{"compound": "tetragonal Sn2AlMgBa", "space_group": "#119", "method": "r2SCAN", "Sn 5p PDOS per atom integrated over occupied states": 3.5, "occupied Sn 5p band center relative to the Fermi level [eV]": -2.47}
{"compound": "triclinic Dy2CoS2O14Te2", "space_group": "#2", "method": "r2SCAN+U", "Dy 5d PDOS per atom integrated over occupied states": 1.1, "barycentre of the filled part of the Dy 5d band referenced to the valence band edge E_v [eV]": -4.14, "Co 3d PDOS per atom integrated over occupied states": 7.2, "barycentre of the filled part of the Co 3d band referenced to the valence band edge E_v [eV]": -2.26, "Te 5s PDOS per atom integrated over occupied states": 1.3, "barycentre of the filled part of the Te 5s band referenced to the valence band edge E_v [eV]": -8.32}
{"compound": "ZrTaAlC", "space_group": "P-6m2", "method": "r2SCAN", "C 2p PDOS per atom integrated over occupied states": 3.2, "occupied C 2p band center relative to the Fermi level [eV]": -4.25}
{"compound": "orthorhombic AcRb3O3", "space_group": "#74", "method": "r2SCAN+rVV10", "Rb 4p PDOS per atom integrated over occupied states": 5.9, "barycentre of the filled part of the Rb 4p band referenced to the valence band edge E_v [eV]": -10.96, "Ac 6d PDOS per atom integrated over occupied states": 1.3, "barycentre of the filled part of the Ac 6d band referenced to the valence band edge E_v [eV]": -1.53, "Ac 5f PDOS per atom integrated over occupied states": 0.5, "barycentre of the filled part of the Ac 5f band referenced to the valence band edge E_v [eV]": -1.23}
{"compound": "C2H2AgN7O4", "space_group": "P212121", "method": "r2SCAN+rVV10", "Ag 4d PDOS per atom integrated over occupied states": 9.9, "barycentre of the filled part of the Ag 4d band referenced to the valence band edge E_v [eV]": -1.26, "C 2p PDOS per atom integrated over occupied states": 2.6, "barycentre of the filled part of the C 2p band referenced to the valence band edge E_v [eV]": -5.48, "O 2p PDOS per atom integrated over occupied states": 4.5, "barycentre of the filled part of the O 2p band referenced to the valence band edge E_v [eV]": -3.55}
{"compound": "monoclinic RbLuS2O8", "space_group": "#13", "method": "r2SCAN", "S 3p PDOS per atom integrated over occupied states": 1.2, "barycentre of the filled part of the S 3p band referenced to the valence band edge E_v [eV]": -6.00, "O 2p PDOS per atom integrated over occupied states": 4.9, "barycentre of the filled part of the O 2p band referenced to the valence band edge E_v [eV]": -2.71}
{"compound": "orthorhombic SnLaSb3", "space_group": "#57", "method": "r2SCAN+rVV10", "La 5d PDOS per atom integrated over occupied states": 2.2, "occupied La 5d band center relative to the Fermi level [eV]": -2.78, "La 4f PDOS per atom integrated over occupied states": 0.2, "occupied La 4f band center relative to the Fermi level [eV]": -1.59, "Sn 5s PDOS per atom integrated over occupied states": 1.8, "occupied Sn 5s band center relative to the Fermi level [eV]": -6.48}
{"compound": "C18H24F12N8NiP2", "space_group": "P-1", "method": "r2SCAN+rVV10", "N 2p PDOS per atom integrated over occupied states": 3.0, "barycentre of the filled part of the N 2p band referenced to the valence band edge E_v [eV]": -6.37, "H 1s PDOS per atom integrated over occupied states": 0.6, "barycentre of the filled part of the H 1s band referenced to the valence band edge E_v [eV]": -6.54, "F 2p PDOS per atom integrated over occupied states": 5.6, "barycentre of the filled part of the F 2p band referenced to the valence band edge E_v [eV]": -5.60}
{"compound": "cubic BiTi3H", "space_group": "#221", "method": "r2SCAN", "Ti 3d PDOS per atom integrated over occupied states": 3.1, "occupied Ti 3d band center relative to the Fermi level [eV]": -1.49, "Bi 6s PDOS per atom integrated over occupied states": 1.6, "occupied Bi 6s band center relative to the Fermi level [eV]": -12.23, "Bi 6p PDOS per atom integrated over occupied states": 3.8, "occupied Bi 6p band center relative to the Fermi level [eV]": -4.06}
{"compound": "monoclinic K6U5O23As2", "space_group": "#14", "method": "r2SCAN", "K 3p PDOS per atom integrated over occupied states": 6.0, "barycentre of the filled part of the K 3p band referenced to the valence band edge E_v [eV]": -11.60, "U 6d PDOS per atom integrated over occupied states": 1.7, "barycentre of the filled part of the U 6d band referenced to the valence band edge E_v [eV]": -3.41, "U 5f PDOS per atom integrated over occupied states": 2.5, "barycentre of the filled part of the U 5f band referenced to the valence band edge E_v [eV]": -2.00}
{"compound": "Sr2Zn4In3Al", "space_group": "P-4m2", "method": "r2SCAN", "Zn 3d PDOS per atom integrated over occupied states": 10, "occupied Zn 3d band center relative to the Fermi level [eV]": -7.46, "In 5s PDOS per atom integrated over occupied states": 1.5, "occupied In 5s band center relative to the Fermi level [eV]": -5.68, "In 5p PDOS per atom integrated over occupied states": 3.2, "occupied In 5p band center relative to the Fermi level [eV]": -2.27}
{"compound": "tetragonal Cu2MgSi2", "space_group": "#139", "method": "r2SCAN", "Cu 3d PDOS per atom integrated over occupied states": 9.7, "occupied Cu 3d band center relative to the Fermi level [eV]": -3.85, "Si 3p PDOS per atom integrated over occupied states": 3.6, "occupied Si 3p band center relative to the Fermi level [eV]": -3.72}
{"compound": "tetragonal In5Sc4La", "space_group": "#123", "method": "r2SCAN", "La 5d PDOS per atom integrated over occupied states": 2.3, "occupied La 5d band center relative to the Fermi level [eV]": -1.76, "La 4f PDOS per atom integrated over occupied states": 0.2, "occupied La 4f band center relative to the Fermi level [eV]": -0.98, "Sc 3d PDOS per atom integrated over occupied states": 1.9, "occupied Sc 3d band center relative to the Fermi level [eV]": -1.65}
{"compound": "trigonal SnGeSe3", "space_group": "#162", "method": "r2SCAN+rVV10", "Sn 5s PDOS per atom integrated over occupied states": 1.7, "occupied Sn 5s band center relative to the Fermi level [eV]": -6.43, "Sn 5p PDOS per atom integrated over occupied states": 1.9, "Ge 4s PDOS per atom integrated over occupied states": 1.3, "occupied Ge 4s band center relative to the Fermi level [eV]": -10.14, "Ge 4p PDOS per atom integrated over occupied states": 2.4}
{"compound": "triclinic C10H16BrN2O2S4Sb", "space_group": "#2", "method": "r2SCAN+rVV10", "N 2p PDOS per atom integrated over occupied states": 3.2, "barycentre of the filled part of the N 2p band referenced to the valence band edge E_v [eV]": -5.66, "H 1s PDOS per atom integrated over occupied states": 0.7, "barycentre of the filled part of the H 1s band referenced to the valence band edge E_v [eV]": -5.54, "Sb 5s PDOS per atom integrated over occupied states": 1.9, "barycentre of the filled part of the Sb 5s band referenced to the valence band edge E_v [eV]": -7.45}
{"compound": "tetragonal CrSi2", "space_group": "#139", "method": "r2SCAN", "Cr 3d PDOS per atom integrated over occupied states": 5.6, "occupied Cr 3d band center relative to the Fermi level [eV]": -2.26, "Si 3p PDOS per atom integrated over occupied states": 2.7, "occupied Si 3p band center relative to the Fermi level [eV]": -5.24}